Compound	Space group	Method	Result	measured
rhombohedral Ag₃In₃Al	R3̄	DFT-r2SCAN	ρ 7.58 g/cm3; energy above the lowest-energy combination of other phases 87 meV/atom; E_coh 2.74 eV per atom; density of states at the Fermi level 0.28 per eV per atom	-
tetragonal MgIn₂SnAs₄	I4̄2m	r2SCAN+rVV10	ρ 5.03 g/cm3; energy above the lowest-energy combination of other phases 0 meV/atom; E_coh 3.23 eV per atom	-
NiV2O6	P-1	r2SCAN+rVV10	ρ 4.48 g/cm3; energy above the lowest-energy combination of other phases -14 meV/atom; E_coh 5.83 eV per atom	-
triclinic La₁₂Sn₅S₂₈	P1	r2SCAN+rVV10	ρ 4.72 g/cm3; energy above the lowest-energy combination of other phases 25 meV/atom; E_coh 5.31 eV per atom	La3Sn1.25S7 (alloy, hexagonal, P63): density = 4.775 g/cm³ (single crystal, calculated from X-ray cell)
TiRhAl5	P4/mmm	DFT-r2SCAN	ρ 4.24 g/cm3; energy above the lowest-energy combination of other phases 23 meV/atom; E_coh 4.62 eV per atom; density of states at the Fermi level 0.36 per eV per atom	-
Cu2MoO4(SeO3)	P21/c	r2SCAN+U+rVV10	ρ 4.69 g/cm3; energy above the lowest-energy combination of other phases 19 meV/atom	density = 4.607 g/cm³ (calculated from unit cell, X-ray)
monoclinic AgZn₁₅O₁₂S₄	Cm	DFT-r2SCAN	ρ 5.36 g/cm3; energy above the lowest-energy combination of other phases 129 meV/atom; E_coh 3.49 eV per atom	-
trigonal Na₂ZrN₂	P3̄m1	DFT-r2SCAN	ρ 3.15 g/cm3; energy above the lowest-energy combination of other phases 127 meV/atom; E_coh 4.34 eV per atom; density of states at the Fermi level 0.24 per eV per atom	-
orthorhombic Ga₅As₃Te₃	Pmm2	r2SCAN+rVV10	ρ 5.50 g/cm3; energy above the lowest-energy combination of other phases 17 meV/atom; E_coh 3.28 eV per atom; density of states at the Fermi level 0.01 per eV per atom	-
tetragonal HfCuGe	I4/mmm	DFT-PBEsol	ρ 11.16 g/cm3; energy above the lowest-energy combination of other phases -50 meV/atom; density of states at the Fermi level 0.26 per eV per atom	-
monoclinic Ca₈Mg₈ZrO₄(AsO₄)₇F₈	C2	r2SCANh	ρ 3.79 g/cm3; energy above the lowest-energy combination of other phases 53 meV/atom	-
rhombohedral Zr₃Pd₄	R3̄	DFT-r2SCAN	ρ 9.19 g/cm3; energy above the lowest-energy combination of other phases 19 meV/atom; E_coh 5.50 eV per atom; density of states at the Fermi level 0.55 per eV per atom	-
orthorhombic GdNiO₃	-	r2SCAN+U	ρ 8.08 g/cm3; energy above the lowest-energy combination of other phases -23 meV/atom	-
triclinic RuZn₁₆Sn₁₅As₂₄N₈	P1	DFT-r2SCAN	ρ 5.85 g/cm3; energy above the lowest-energy combination of other phases 115 meV/atom; E_coh 3.02 eV per atom	-
ScRhO3	P21/c	DFT-r2SCAN	ρ 6.22 g/cm3; energy above the lowest-energy combination of other phases 2 meV/atom; E_coh 5.97 eV per atom	-
cubic AgZnGa	F4̄3m	DFT-r2SCAN	ρ 7.26 g/cm3; energy above the lowest-energy combination of other phases 139 meV/atom; E_coh 2.29 eV per atom; density of states at the Fermi level 0.33 per eV per atom	-